r²SCAN gives amorphous HfO2-Al2O3-SiO2 (22.7 mol% Al2O3 and 8.6 mol% SiO2, balance HfO2) (remark: a learned potential made the glass) a zero-frequency dielectric constant of 14.9.